DFT results

As₂BaMoRu [I-4m2, No. 119] by PBEsol → ρ(300 K) 109.4 μΩ·cm
MoSiTa [Ima2, No. 46] by PBEsol → ρ(300 K) 53.6 μΩ·cm
HfMoTaW [P4mm, No. 99], constrained to the TaNbWMo lattice by PBEsol → ρ(300 K) 11.0 μΩ·cm
N₃Ti₄ [Cmmm, No. 65] by r2SCAN → ρ(300 K) 30.3 μΩ·cm